Calculated properties

Crystal & Symmetry & Theory & Remark & Result \\
\hline
AlInO3 & P63/mmc, No. 194 & HSE06 & - & calculated electronic band gap 4.06 eV \\
Bi4TiBa4 & C2/c, No. 15 & r2SCAN+rVV10 & another defect is cheaper & minimum anti-site pair energy 3.45 eV \\